crystal  symmetry  system  theory  defect formation energy [eV]
Sr2Pd3InGe4  P-4m2  neutral O interstitial, 30-atom cell, from the pure elements  DFT-PBEsol  -1.98